At the r²SCAN level, Ba4CuAg7 (space group Fmm2) shows a mean bond length at the Cu site for 3-fold coordination of 2.648 angstrom.